bare Ru(0001) surface, surface Ru atom (bonded to 9 Ru, and to F of the adsorbate; level with the adsorbate-free surface's top heavy atom) beside intact adsorbed CH3F, surface coverage 0.99 nm⁻² / r2SCAN ΔSCF on r2SCAN+rVV10 geometries (remark: its lab check passed, but had no case like this) / Ru 3d5/2 core-level binding energy relative to EF (calibrated against one experimental peak) 279.74 eV / Ru 3d5/2 relative binding energy (substrate line set to zero) -0.26 eV / Ru 3d5/2 initial-state shift vs. the substrate line -0.19 eV / Ru 3d5/2 final-state shift vs. the substrate line -0.07 eV